Simulation summary

O vacancy near the o-HfO2(100)/a-Al2O3 interface, 4.6 Å into orthorhombic HfO2 from interface 2, site bonded to 3 Hf; HSE06 hybrid DFT (remark: one site in one model; shallow levels aren't counted); lowest-energy charge state with the Fermi level at the valence-band maximum of orthorhombic HfO2 2 e; stable charge state with the Fermi level at the CBM of orthorhombic HfO2 -2 e